* Ni impurity at the hcp Ru (10-12)[1-210] symmetric tilt GB, substituting for Ru, 5.84 solute atoms per nm²: r²SCAN + Landauer transport (remark: this method missed its lab check on pure metals' clean boundaries; may not be converged) specific resistance added to the clean boundary's -0.081 fΩ m², specific resistance 0.463 fΩ m², mean electron reflection probability 44.7 %, Landauer conductance per area 0.9646 ×10¹⁵ S/m²
* Ag at the Σ3 (112) symmetric tilt boundary with a [1-10] tilt axis in fcc copper, substituting for Cu, 1.6 solute atoms per nm²: PBEsol + Landauer transport (remark: the same calculation in r2SCAN missed its lab check on pure metals' clean boundaries; may not be converged) specific resistance added to the clean boundary's 0.020 fΩ m², specific resistance 0.124 fΩ m², mean electron reflection probability 12.3 %, Landauer conductance per area 0.9895 ×10¹⁵ S/m²
* Ni at the Σ5 (310)[001] symmetric tilt grain boundary in bcc Mo, substituting for Mo, 3.19 solute atoms per nm²: PBEsol + Landauer transport (remark: the same calculation in r2SCAN missed its lab check on pure metals' clean boundaries; the solute changed the boundary's structure) specific resistance added to the clean boundary's 0.19 fΩ m², specific resistance 0.826 fΩ m², mean electron reflection probability 51.1 %, Landauer conductance per area 0.6189 ×10¹⁵ S/m²
* H interstitial at the Σ3 (112)[1-10] symmetric tilt grain boundary of CsCl-type NiAl, 1.24 solute atoms per nm²: r²SCAN + Landauer transport (remark: this method missed its lab check on pure metals' clean boundaries) specific resistance added to the clean boundary's 0.010 fΩ m², specific resistance 0.300 fΩ m², mean electron reflection probability 23.9 %, Landauer conductance per area 0.7972 ×10¹⁵ S/m²
* Al segregated at the fcc Rh Σ5 (210)[001] symmetric tilt GB, substituting for Rh, 3.1 solute atoms per nm²: PBEsol + Landauer transport (remark: the same calculation in r2SCAN missed its lab check on pure metals' clean boundaries; may not be converged) specific resistance added to the clean boundary's 0.217 fΩ m², specific resistance 0.534 fΩ m², mean electron reflection probability 55.6 %, Landauer conductance per area 1.040 ×10¹⁵ S/m²
* Ti segregated at the fcc Ir Σ5 (210)[001] symmetric tilt GB, substituting for Ir, 3.03 solute atoms per nm²: PBEsol with spin–orbit coupling + Landauer transport (remark: the same calculation in r2SCAN missed its lab check on pure metals' clean boundaries; may not be converged) specific resistance added to the clean boundary's 0.223 fΩ m², specific resistance 0.719 fΩ m², mean electron reflection probability 58.5 %, Landauer conductance per area 0.8130 ×10¹⁵ S/m²